Computed values

quartz (silica) in P3221, #154, P_O, total magnetic moment 1 μB for q = +4 and 0 μB for q = +3, metastable configuration at q = +4 by HSE06 (remark: it has rearranged away from the named sites; one charge is never the lowest (negative U); an unsure charge correction) → (4+/3+) CTL above the VBM 0.61 eV, (4+/3+) CTL below the CBM 7.21 eV
an O vacancy in amorphous InGaZnO4, mean over 3 sites with 1 Ga + 2 Zn around the O site, Fermi level at the conduction band minimum, against ½O2 by HSE06 (remark: a learned potential made the glass; not checked against measurements; some of its traps are shallow in r2SCAN, and may ionise in a larger cell) → ΔE_f (charge 0) 3.48 eV
HNMe2 adsorbed on hydroxylated monoclinic HfO2(-111), with 2.3 terminal OH, 2.3 bridging OH and 2.3 H2O per nm², adsorbed without dissociation, 0.76/nm² by ωB97M-V//r²SCAN+rVV10 (remark: not checked against measurements) → E_ad (negative values indicate attraction to the surface) -1.31 eV